{"compound": "zinc indium gallium oxide ZnInGaO4", "space_group": "R3m", "system": "Al substituting for Zn, ordered structure, charge state +1, phonon-carrier scattering neglected, defect concentration 1×10²⁰ cm⁻³, directionally averaged", "method": "r2SCAN + T-matrix and Boltzmann transport", "remark": "this method missed its lab check on dopants that give free carriers; the defect's scattering is probably a little low; the real, disordered material conducts heat much less well", "κL at 200 K [W m⁻¹ K⁻¹]": 37.6, "κL at 400 K [W m⁻¹ K⁻¹]": 16.1, "κL at 600 K [W m⁻¹ K⁻¹]": 10.3}
{"compound": "3C-GaP", "system": "As substituting for Ga, neutral, defect concentration 1 × 10²⁰ cm⁻³", "method": "PBEsol (partly with r2SCAN force constants) + T-matrix and Boltzmann transport", "remark": "the same calculation in r2SCAN missed its lab check; from a small supercell, whose images affect the defect strongly; the force constants are rough", "κL at 200 K [W m⁻¹ K⁻¹]": 36.9, "κL at 400 K [W m⁻¹ K⁻¹]": 21.5, "κL at 600 K [W m⁻¹ K⁻¹]": 15.5}
{"compound": "C", "space_group": "Fd-3m", "system": "Hf substitutional, neutral, defect concentration 1 × 10²⁰ cm⁻³", "method": "PBEsol (partly with r2SCAN force constants) + T-matrix and Boltzmann transport", "remark": "the same calculation in r2SCAN missed its lab check; from a small supercell, whose images affect the defect strongly", "κL at 200 K [W m⁻¹ K⁻¹]": 417, "κL at 400 K [W m⁻¹ K⁻¹]": 351, "κL at 600 K [W m⁻¹ K⁻¹]": 331}
{"compound": "periclase (MgO)", "system": "K substituting for Mg, defect charge -1, concentration 1e20 cm⁻³, carrier-phonon scattering not included", "method": "HSE06 (partly with r2SCAN force constants) + T-matrix and Boltzmann transport", "remark": "the same calculation in r2SCAN missed its lab check on dopants that give free carriers; the defect's scattering is probably a little low", "κL at 200 K [W m⁻¹ K⁻¹]": 66.1, "κL at 400 K [W m⁻¹ K⁻¹]": 32.8, "κL at 600 K [W m⁻¹ K⁻¹]": 21.5}
{"compound": "4H-CSi", "system": "Sn substituting for C, polytype 4H, site C_h, q = +2, N_def = 1E20 cm^-3, carrier scattering excluded, direction-averaged", "method": "PBEsol (partly with r2SCAN force constants) + T-matrix and Boltzmann transport", "remark": "the same calculation in r2SCAN missed its lab check on dopants that give free carriers; the defect's scattering is probably a little low; rough, as its electronic state depends on the k-points; the force constants are rough; sensitive to a small gap between the defect's levels", "κL at 200 K [W m⁻¹ K⁻¹]": 133, "κL at 400 K [W m⁻¹ K⁻¹]": 79.3, "κL at 600 K [W m⁻¹ K⁻¹]": 60.6}
{"compound": "wurtzite GaN", "space_group": "P63mc", "system": "P substituting for N, neutral defects, 1 × 10²⁰ cm⁻³, directionally averaged", "method": "PBEsol (partly with r2SCAN force constants) + T-matrix and Boltzmann transport", "remark": "the same calculation in r2SCAN missed its lab check", "κL at 200 K [W m⁻¹ K⁻¹]": 235, "κL at 400 K [W m⁻¹ K⁻¹]": 113, "κL at 600 K [W m⁻¹ K⁻¹]": 76.1}
{"compound": "zinc-blende Ge0.5Si0.5", "space_group": "F-43m", "system": "O substituting for Ge, ordered structure, neutral defect, O relaxed off-site, resembling an interstitial–vacancy pair, defect concentration 1×10²⁰ cm⁻³", "method": "r2SCAN + T-matrix and Boltzmann transport", "remark": "this method missed its lab check; the real, disordered material conducts heat much less well", "κL at 200 K [W m⁻¹ K⁻¹]": 41.5, "κL at 400 K [W m⁻¹ K⁻¹]": 25.8, "κL at 600 K [W m⁻¹ K⁻¹]": 20.3}
{"compound": "beta-Si3N4", "space_group": "P63/m", "system": "Pt on Si's site, charge -4, Pt relaxed off the site, no free-carrier scattering, 1e20 defects/cm³, averaged over directions", "method": "HSE06 (partly with r2SCAN force constants) + T-matrix and Boltzmann transport", "remark": "the same calculation in r2SCAN missed its lab check on dopants that give free carriers; the defect's scattering is probably a little low; this method makes the pure crystal's conductivity far too high", "κL at 200 K [W m⁻¹ K⁻¹]": 52.4, "κL at 400 K [W m⁻¹ K⁻¹]": 37.6, "κL at 600 K [W m⁻¹ K⁻¹]": 30.5}
{"compound": "zinc-blende BP", "space_group": "F-43m", "system": "N on P's site, neutral, 1e20 defects/cm³", "method": "r2SCAN + T-matrix and Boltzmann transport", "remark": "this method missed its lab check", "κL at 200 K [W m⁻¹ K⁻¹]": 642, "κL at 400 K [W m⁻¹ K⁻¹]": 257, "κL at 600 K [W m⁻¹ K⁻¹]": 164}
{"compound": "zinc-blende InP", "system": "La substituting for In, neutral, defect concentration 1 × 10²⁰ cm⁻³", "method": "r2SCAN + T-matrix and Boltzmann transport", "remark": "this method missed its lab check", "κL at 200 K [W m⁻¹ K⁻¹]": 28.0, "κL at 400 K [W m⁻¹ K⁻¹]": 16.3, "κL at 600 K [W m⁻¹ K⁻¹]": 11.4}
{"compound": "zinc-blende AlAs", "system": "W substituting for Al, charge state +1, 2 unpaired electrons, free-carrier scattering neglected, defect concentration 1 × 10²⁰ cm⁻³", "method": "PBEsol (partly with r2SCAN force constants) + T-matrix and Boltzmann transport", "remark": "the same calculation in r2SCAN missed its lab check on dopants that give free carriers; the defect's scattering is probably a little low; leaves out scattering by the defect's spin or reorientation", "κL at 200 K [W m⁻¹ K⁻¹]": 32.7, "κL at 400 K [W m⁻¹ K⁻¹]": 19.9, "κL at 600 K [W m⁻¹ K⁻¹]": 14.4}
{"compound": "monoclinic HfO2", "space_group": "P21/c", "system": "averaged over directions", "method": "r2SCAN + Boltzmann transport (3- and 4-phonon and isotope scattering)", "remark": "not checked against measurements; the host's anharmonic force constants fit less well than usual", "κL at 200 K [W m⁻¹ K⁻¹]": 21.7, "κL at 300 K [W m⁻¹ K⁻¹]": 13.0, "κL at 400 K [W m⁻¹ K⁻¹]": 9.48, "κL at 600 K [W m⁻¹ K⁻¹]": 6.29, "experiment": "thermal conductivity = 1.14 W/(m K) (monoclinic)"}
{"compound": "w-AlN", "system": "Na interstitial, charge state +1, free-carrier scattering neglected, defect concentration 1 × 10²⁰ cm⁻³, directionally averaged", "method": "HSE06 (partly with r2SCAN force constants) + T-matrix and Boltzmann transport", "remark": "the same calculation in r2SCAN missed its lab check on dopants that give free carriers; the defect's scattering is probably a little low", "κL at 200 K [W m⁻¹ K⁻¹]": 362, "κL at 400 K [W m⁻¹ K⁻¹]": 153, "κL at 600 K [W m⁻¹ K⁻¹]": 100}
{"compound": "sapphire (Al2O3)", "system": "P substituting for O, q = +5, P relaxed off-site to a vacancy–interstitial-like geometry, no electron–phonon scattering, defect density 1e20 cm⁻³, isotropic average", "method": "r2SCAN + T-matrix and Boltzmann transport", "remark": "this method missed its lab check on dopants that give free carriers; the defect's scattering is probably a little low", "κL at 200 K [W m⁻¹ K⁻¹]": 36.7, "κL at 400 K [W m⁻¹ K⁻¹]": 18.5, "κL at 600 K [W m⁻¹ K⁻¹]": 13.3}
{"compound": "bixbyite In2O3", "space_group": "Ia-3", "system": "Mo substituting for In, indium site of C2 point symmetry, charge q = +3, scattering from mobile carriers omitted, [defect] = 1 × 10²⁶ m⁻³", "method": "PBEsol (partly with r2SCAN force constants) + T-matrix and Boltzmann transport", "remark": "the same calculation in r2SCAN missed its lab check on dopants that give free carriers; the defect's scattering is probably a little low", "κL at 200 K [W m⁻¹ K⁻¹]": 15.9, "κL at 400 K [W m⁻¹ K⁻¹]": 7.85, "κL at 600 K [W m⁻¹ K⁻¹]": 5.47}
{"compound": "zinc-blende AsIn", "space_group": "F-43m", "system": "Cu interstitial, defect charge +1, concentration 1e20 cm⁻³, carrier-phonon scattering not included", "method": "r2SCAN + T-matrix and Boltzmann transport", "remark": "this method missed its lab check on dopants that give free carriers; the defect's scattering is probably a little low; the host's gap nearly or wholly closes in this functional", "κL at 200 K [W m⁻¹ K⁻¹]": 22.2, "κL at 400 K [W m⁻¹ K⁻¹]": 11.8, "κL at 600 K [W m⁻¹ K⁻¹]": 7.80}
{"compound": "cubic AsB", "space_group": "F-43m", "system": "O substituting for As, charge state +1, off-center O, free-carrier scattering neglected, defect concentration 1×10²⁰ cm⁻³", "method": "r2SCAN + T-matrix and Boltzmann transport", "remark": "this method missed its lab check on dopants that give free carriers", "κL at 200 K [W m⁻¹ K⁻¹]": 137, "κL at 400 K [W m⁻¹ K⁻¹]": 84.4, "κL at 600 K [W m⁻¹ K⁻¹]": 67.3}
{"compound": "beta-Ga2O3", "space_group": "C2/m", "system": "vacancy on O's site, threefold (two tetrahedral Ga neighbors) O site, charge +2, no free-carrier scattering, 1e20 defects/cm³, averaged over directions", "method": "r2SCAN + T-matrix and Boltzmann transport", "remark": "this method missed its lab check on dopants that give free carriers; the defect's scattering is probably a little low; a lower structure may have been missed; this charge state may not be the stable one", "κL at 200 K [W m⁻¹ K⁻¹]": 20.3, "κL at 400 K [W m⁻¹ K⁻¹]": 10.6, "κL at 600 K [W m⁻¹ K⁻¹]": 7.36}
{"compound": "c-Si", "system": "Cl interstitial, defect charge +1, concentration 1e20 cm⁻³, carrier-phonon scattering not included", "method": "HSE06 (partly with r2SCAN force constants) + T-matrix and Boltzmann transport", "remark": "the same calculation in r2SCAN missed its lab check on dopants that give free carriers; from a small supercell, whose images affect the defect strongly; rough, as an atom is too loosely held to be harmonic", "κL at 200 K [W m⁻¹ K⁻¹]": 155, "κL at 400 K [W m⁻¹ K⁻¹]": 78.0, "κL at 600 K [W m⁻¹ K⁻¹]": 53.4}
{"compound": "baddeleyite (O2Zr)", "system": "V_O, 1×10²⁰ cm⁻³ of +2 charged defects on 4-coordinated O sites, excluding scattering by free electrons and holes, mean over crystal directions", "method": "r2SCAN + T-matrix and Boltzmann transport", "remark": "this method missed its lab check on dopants that give free carriers; the defect's scattering is probably a little low; the host's anharmonic force constants fit less well than usual; a lower structure may have been missed; this charge state may not be the stable one", "κL at 200 K [W m⁻¹ K⁻¹]": 13.0, "κL at 400 K [W m⁻¹ K⁻¹]": 7.01, "κL at 600 K [W m⁻¹ K⁻¹]": 5.04}
{"compound": "diamond-cubic Ge", "space_group": "Fd-3m", "system": "interstitial F, charge -1, no free-carrier scattering, 1e20 defects/cm³", "method": "HSE06 (partly with r2SCAN force constants) + T-matrix and Boltzmann transport", "remark": "the same calculation in r2SCAN missed its lab check on dopants that give free carriers", "κL at 200 K [W m⁻¹ K⁻¹]": 81.5, "κL at 400 K [W m⁻¹ K⁻¹]": 40.9, "κL at 600 K [W m⁻¹ K⁻¹]": 27.2}
{"compound": "rutile SnO2", "space_group": "P42/mnm", "system": "Hf on Sn's site, neutral, 1e20 defects/cm³, averaged over directions", "method": "HSE06 (partly with r2SCAN force constants) + T-matrix and Boltzmann transport", "remark": "the same calculation in r2SCAN missed its lab check", "κL at 200 K [W m⁻¹ K⁻¹]": 60.8, "κL at 400 K [W m⁻¹ K⁻¹]": 28.9, "κL at 600 K [W m⁻¹ K⁻¹]": 19.0}
{"compound": "hexagonal InN", "system": "spherical average", "method": "PBEsol (partly with r2SCAN force constants) + Boltzmann transport (3- and 4-phonon and isotope scattering)", "remark": "the host's gap nearly or wholly closes in this functional; only informally compared with measurements", "κL at 200 K [W m⁻¹ K⁻¹]": 196, "κL at 300 K [W m⁻¹ K⁻¹]": 112, "κL at 400 K [W m⁻¹ K⁻¹]": 76.6, "κL at 600 K [W m⁻¹ K⁻¹]": 45.2, "experiment": "thermal conductivity = 1 W/(cm K) (wurtzite, 300 K)"}